{"compound": "tetragonal La-Sc-Ni compound LaSc2Ni", "space_group": "P4/mmm, No. 123", "system": "(110) surface, 9.2-Å-thick slab", "method": "HSE06 hybrid DFT", "work function [eV]": 3.08}